the reaction Al(N(CH3)2)2* + Ti(CH3)Cl3* → Al(N(CH3)2)2Cl* + Ti(CH3)Cl2* on Al-terminated γ-TiAl(110) by r²SCAN+rVV10//rev-vdW-DF2 (remark: this method puts whole depositions too far uphill; the energy of spin polarization is rev-vdW-DF2's; the slab's lower magnetic state isn't used) -> reaction energy relative to isolated adsorbed species, without coadsorbate interactions 0.17 eV
pristine am-InGaZnO4 surface, C atom (bonded to 2 O, and to O of the surface) of intact adsorbed CO2, surface coverage 0.86 nm⁻² by HSE06 ΔSCF on r²SCAN+rVV10 geometries (remark: its lab check passed, but had no case like this; one small patch, and a learned potential made the glass; a bond of the surface opens; less sure, as electrons probably drifted into a level that the hole pulls down) -> C 1s core-level binding energy (CLBE, from the surface's pre-adsorption vacuum level, aligned to one measured peak) 296.09 eV
I-covered Cu(110) at a coverage of 5.6 I atoms/nm², starting from the clean surface, reaction I(g) → I(surface), periodic surface cell, 0.72 nm² in area by r²SCAN+rVV10 (remark: this method missed its lab check) -> mean differential reaction energy over the range from zero to this coverage -3.32 eV
clean (110) surface of RuAl, C atom (bonded to 3 H and C; one of 3 alike) of intact adsorbed AlEt3, surface coverage 1.00 nm⁻² by PBEsol ΔSCF on r²SCAN+rVV10 geometries (remark: its lab check passed, but had no case like this) -> C 1s BE (vs. EF, one-point calibration to experiment) 284.12 eV
adsorbate-free W(110), surface W atom (bonded to 10 W, and to C of the adsorbate; level with the adsorbate-free surface's top heavy atom; one of 2 alike) beside intact adsorbed benzene, surface coverage 0.88 nm⁻² by r²SCAN+rVV10 -> d_min(W–W) 2.69 Å, longest W-W bond distance 3.17 Å, d(W–C_ads) 2.43 Å
ZrO2:Ni (Pca2₁, 6.25% cation-site substitution, 3.12% of O sites vacant for charge balance), σ = 0, single SQS configuration, Zr30Ni2O62 by PBEsol (remark: not checked against measurements) -> lattice parameter a 5.232 Å, cell parameter b 5.049 Å, lattice constant c 5.082 Å
bare Ru(0001), ordered monolayer of the sulfonic acid C8H18O3S (R-SO3H → RSO3* + ½ H2, R = octyl), 3.17 molecules per nm², 1 per cell by optB88-vdW on rev-vdW-DF2 geometries (remark: not checked against measurements; noisy by about 0.05 eV) -> surface work function prior to functionalisation 5.32 eV
an extra Ga atom in hydrogenated amorphous silicon carbonitride (SiCN:H) with 39% H, charge 0, mean over cells' lowest sites by PBEsol on r²SCAN geometries (remark: not checked against measurements; the glass is a bond-switching model; the glass settled further in some cells) -> formation energy in the Ga-rich limit (bulk Ga reference) 1.73 eV, solution energy relative to an isolated Ga atom -1.33 eV
α-quartz SiO2 [P3221], C on Si's site next to Sn on Si's site, charge +1, C1 symmetry, local vibrational mode: the highest of 2 by HSE06 at r²SCAN's lattice (remark: its lab check passed, but had no case like this) -> harmonic vibrational frequency 1578 cm⁻¹
C vacancy near the interface of SiO2 on 4H-SiC(11-20), 5.3 Å past interface 2 into 4H-SiC, position bonded to 4 silicon atoms by HSE06 (remark: one site in one model) -> net magnetic moment (spin only) in charge state +1 1 μB, nearest Si–Si spacing across the vacancy for q = +1 3.01 Å, highest Hirshfeld atomic spin density, on Si, q = +1 0.15 μB
gas-phase DI channel e⁻ + PdI2 → 2e⁻ + PdI⁺ + I by B2GP-PLYP-D3(BJ)//ωB97X-D3(BJ) (remark: not checked against measurements; includes a large, rough spin-orbit shift; a ground state's spin is unsure) -> thermochemical threshold at 0 K 10.57 eV
Pb2ZrTiO6 [R3m], Ge on Zr's site by HSE06 (remark: this charge state isn't settled) -> closest germanium–oxygen distance, charge state -2 1.90 Å, Ge dopant offset from the lattice site at q = -2 0.33 Å
the gas-phase dissociative ionization e⁻ + P(OMe) → P⁺ + OCH3 + 2 e⁻ by ωB97M-V//ωB97X-D3(BJ) (remark: not checked against measurements) -> thermochemical threshold at 0 K 13.56 eV
fluorinated wurtzite ZnO(10-10) with 11.9 F/nm², ligand transfer F* + NbCl5 → Cl* + NbFCl4, which hands Cl to a top Zn atom (originally bonded to 4 F and 1 O), periodic surface cell, 1.34 nm² in area by HSE06-D3(BJ)//r²SCAN+rVV10 (remark: not checked against measurements; the surface is metastable, as it has a lower form) -> reaction energy ΔE = E(separated products) − E(separated reactants) -0.78 eV, reaction energy with products still adsorbed, relative to the separated reactants -1.86 eV, energy change on desorption of the gaseous product 1.08 eV
Ti(HI)(NH)I2 adsorbed on TiN(100) exposing both N and Ti atoms by RPBE//rev-vdW-DF2 (remark: the same calculation in rev-vdW-DF2 missed its lab check; some starts fell apart, so it may be short-lived) -> E_f (vs. Ti(s), HI(g), NH3(g), H2(g)) -3.52 eV
brookite TiO2 with 1 Be substituting for Ti and 1 O vacancy per 8 formula units, stress-free, lowest-energy arrangement identified by PBEsol (remark: the same calculation in r2SCAN+rVV10 missed its lab check; the brookite cell is partly reconstructed; these methods wrongly put other TiO2 phases below rutile; the brookite cell's phonons weren't tested) -> energy relative to rutile -35.0 meV per formula unit
decomposition of surface-bound AlH3Cl to surface-bound AlH2Cl and hydrogen adatom on Mo(110) by optB88-vdW//rev-vdW-DF2 (remark: the same calculation in rev-vdW-DF2 missed its lab check; a bond is so stretched that an adsorbate may be little more than its pieces; the program warned about an electronic state; the barrier may be too low, as DFT didn't follow the whole path) -> activation energy from the adsorbed reactant 0.42 eV
gas-phase dissociative electron attachment e⁻ + HfCl3(NHtBu) → HfCl2(NHtBu)⁻ + Cl by PBE0-D3(BJ)//ωB97X-D3(BJ) (remark: not checked against measurements) -> thermochemical threshold at 0 K 4.50 eV
Si [Fd-3m], ordered alloy with Ge on 1 of 8 Si sites, neutral Si7Ge cell of symmetry P-43m by PBEsol -> average cell edge a reduced to the host unit cell 5.461 Å
Li2In [Cmcm], r2SCAN structure, axes c < a < b by LAK -> ρ₀λ product along a (constant mean free path approximation) 15.7 ×10⁻¹⁶ Ω m², ρ₀λ product along b (constant mean free path approximation) 20.5 ×10⁻¹⁶ Ω m², ρλ along the c axis at constant λ 12.0 ×10⁻¹⁶ Ω m², ρλ (constant λ, from direction-averaged σ) 15.3 ×10⁻¹⁶ Ω m²
HZO [Cmmm, no. 65], Bi atom occupying a Zr lattice site by r²SCAN with HSE06 band edges (remark: such peaks were too low in GaN; this method missed its lab check on levels) -> luminescence peak if a centre of charge +1 captures an electron radiatively 2.08 eV
P-3m1 Pt2Al3(01-12) with 15.9 O atoms per nm², deposited at random and annealed, average of 2 samples, 151 Å² surface supercell by r²SCAN + Boltzmann transport (remark: this method missed its lab check on pure metals) -> diffusivity of surface scattering, 1 - p (0 if perfectly specular) 0.882, excess resistivity × film thickness per surface, thick-film limit, mean over current directions 25.47 μΩ cm nm, (ρ_film − ρ0)·t/2 for a thick film with two identical surfaces, j ∥ [2-1-10] 19.95 μΩ cm nm, (ρ_film − ρ0)·t/2 for a thick film with two identical surfaces, j ∥ [01-1-1] 31.01 μΩ cm nm
the gas-phase dissociative electron attachment e⁻ + Hf(MeCp)(NMe2) → Hf(MeCp)⁻ + NMe2 by ωB97M-V//ωB97X-D3(BJ) (remark: not checked against measurements; a ground state's spin is unsure; spin-contaminated) -> thermochemical threshold at 0 K 3.65 eV
gas-phase abstraction Ru(EtCp)2 + OH → Ru(cyclo[C(CH2CH2)CHCHCHCH])(EtCp) + H2O by ωB97M-V//ωB97X-D3(BJ) -> Eckart tunneling correction factor for the highest transition state at 100 °C 1, Eckart tunneling correction factor for the highest transition state at 200 °C 1, Eckart tunneling correction factor for the highest transition state at 300 °C 1, Eckart tunneling correction factor for the highest transition state at 400 °C 1